compound, symmetry, case, functional, remark, result
"sodium-doped SnS with a dopant concentration of 10^19.82 cm⁻³, annealed at 275 °C after growth at 700 °C, an anion share of 1 and a hydrogen partial pressure of 10^−2.5 bar", -, -, HSE (33% exact exchange), "hydrogen from H2 or its compound with the anion, whichever gives it the lower chemical potential", acceptor ionisation energy 0.00140 eV
PaON, Pnma, -, r2SCAN, -, shear modulus 80.9 GPa; modulus of elasticity 212 GPa
PrCo2Ge2, I4/mmm, -, r2SCAN, -, heat of formation -0.53 eV/atom
Hf3Nb3Sn2, R32, -, r2SCAN, -, volume per atom 20.1 A^3/atom
lanthanum oxytelluride (La2O2Te), I4/mmm, (1 0 5)-oriented surface, r2SCAN, -, surface energy per unit area 0.76 J/m2
calcium hydroxide (Ca(OH)2), P-3m1, -, "r2SCAN+U, scaled to measurement", -, photoluminescence (PL) emission energy of divalent manganese from r2SCAN with a Hubbard U correction 1.69 eV
⅔ H + ⅓ OH on the Si face of 3C-SiC(111) at +2% strain, -, -, LDA, counted from the hydrogen-terminated face, change in surface stress 0.156 N/m
TaWSi4, P6_222, anion: Si, r2SCAN, -, ΔE_rxn for hydrolytic decomposition yielding SiH4 -1.51 eV per H₂O